DFT results

[PBEsol] Si2CGe (R3m), As substituting for C, 1 in 7: average distance from the dopant site to its 4 nearest neighbors = 2.462 Å
[PBEsol] WRuO4 (P-42_1m), (100)-oriented surface, film thickness 7.1 Å: surface energy σ = 1.52 J/m^2
[r2SCAN] In3P2As (Imm2): CBM effective mass = 0.05 m_e
[r2SCAN] Al8GeP7 (Cm), close pair (remark: doubtful: it includes the strain energy of another functional's geometry): pair interaction energy (negative = attractive) = -0.809 eV
[WC] TaMoGe2Si2, (100) film, about 8 Å thick (on the ordered crystal's own axes), with C for the outermost Ge: calculated E_gap = 0.00 eV
[PBE+D3(BJ)] Sn3S2Se4 (R3): ΔE_f = -0.41 eV atom⁻¹
[PBE] PtNiGe2 (Pmc2_1): lattice constant a = 3.599 Å, length of lattice vector b = 6.060 Å, c = 5.609 Å, crystal density = 10.83 g/cm³, mean NN distance = 2.426 Å, separation of the closest pair of atoms = 2.411 Å
[PBEsol] Fe (Fm-3m), (001)-oriented surface, film thickness 6.8 Å: mean NN distance = 2.419 Å, geometric slab thickness excluding atomic radii = 5.779 Å, separation of the closest pair of atoms = 2.419 Å
[optB86b-vdW] Mg3Cd, (0001) surface slab, ~10 Å thick, outermost Cd replaced by Pd (remark: doubtful): electronic DOS in a window of about ±0.2 eV centered on the Fermi energy = 0.488 states/eV per atom
[SCAN] rhombohedral GaF3 (remark: doubtful: it includes the strain energy of another functional's geometry): ΔE_f = -2.85 eV atom⁻¹ [experiment: formation enthalpy -1163 kJ/mol (hexagonal)]
[PBE] zinc-blende InSb (F-43m), (110) surface, 11.7 Å film: ionization energy = 4.53 eV [experiment: ionisation energy 4.84 eV (single crystal, (110) face, 1x1 surface)]
[PET-OMAD-S (machine-learned potential)] Ge2N2O (Cmc21), (010) surface, 11.7 Å film: surface energy σ = 1.56 J/m^2
[LDA (VWN)] CsCl-type LiAg (Pm-3m), (110) surface, 8.8 Å film (remark: doubtful): electronic DOS in a window of about ±0.2 eV centered on the Fermi energy = 0.319 states/eV per atom
[PBE0] InAl5P6 (P3m1), C substitutional on P (site 3 of 6), C doping level: 4.17%: calculated energy gap between occupied and unoccupied states = 0.000 eV
[PBE+D3(BJ)] AsSbSeTe2 (R3m), nanosheet, 1L: electron affinity (EA) = 4.10 eV
[MACE-MPA-0 (machine-learned potential)] Hg2STe (R3m): cell volume per atom = 32.2 A^3/atom
[r2SCAN] RuNiAl3 (I4mm): ΔE_f = -0.66 eV atom⁻¹
[PBEsol+D3(BJ)] CaLi2 (I4_1/amd), Na substitutional on Ca, 1 out of 8 (remark: doubtful: it includes the strain energy of another functional's geometry): energy of substitution = 0.18 eV
[PBEsol] SiGe (Pmma), neutral Si-on-Ge antisite, under -1.2% of biaxial strain in the (100) plane ({110} on the underlying cubic axes), 32-atom cell: mean radial displacement of the defect's first coordination shell (positive outward) = -0.039 Å, maximum host-atom displacement Δr_max = 0.040 Å
[r2SCAN] Ga4B2P5Sb (P3m1), Hg substitutional on Ga (site 2 of 4), 1 out of 16 (remark: doubtful: it includes the strain energy of another functional's geometry): energy of substitution = 1.91 eV
[LDA] CrB-type ZrSi, (010)-oriented surface, film thickness 4.9 Å: electronic DOS in a window of about ±0.2 eV centered on the Fermi energy = 0.500 states/eV per atom
[LDA] Cd3Hg2Se5 (I-4m2), (100)-oriented surface, film thickness 4.3 Å: ionization energy = 5.85 eV
[PBE] Re2N (P6_3/mmc), neutral interstitial N, calculated in a cell of 24 atoms: electronic DOS in a window of about ±0.4 eV centered on the Fermi energy = 0.384 states/eV per atom
[PBEsol] SnC2Si5 (Cm): ΔE_f = 0.19 eV atom⁻¹
[PET-OMat-S (machine-learned potential)] Hf5ZrN6 (P31m), neutral Hf vacancy (site 2 of 2), 36 atoms per supercell, pure elements as reference: formation enthalpy = 3.57 eV
[PBEsol] clinosafflorite (CoAs2), (010)-oriented surface, film thickness 5.8 Å: mean NN distance = 2.266 Å, geometric slab thickness excluding atomic radii = 4.440 Å, separation of the closest pair of atoms = 2.240 Å
[rev-vdW-DF2] TaNbAsP (Imm2), neutral antisite Ta on the Nb sublattice, 36 atoms per supercell, pure elements as reference (remark: doubtful: it includes the strain energy of another functional's geometry): formation enthalpy = 0.20 eV
[PBEsol] NaGaTe2 (I4/mcm): ΔE_f = -0.57 eV atom⁻¹
[LDA] tetragonal SnP, (110)-oriented surface, film thickness 5.4 Å (remark: doubtful: it includes the strain energy of another functional's geometry): surface energy σ = 0.57 J/m^2
[PBEsol] Zr2Sn2S4TeSe3, nanosheet: mean NN distance = 2.587 Å, thickness between the outermost atoms = 3.344 Å, lattice constant a = 7.338 Å, length of lattice vector b = 13.27 Å, average distance d_avg from Se to the 3 nearest atoms = 2.719 Å, average distance d_avg from Te to the 3 nearest atoms = 2.940 Å
[PW91] ScAlCl6 (R-3): CBM effective mass = 1.49 m_e
[r2SCAN] Ge4I5Br3, nanosheet (remark: doubtful): electron affinity (EA) = 3.70 eV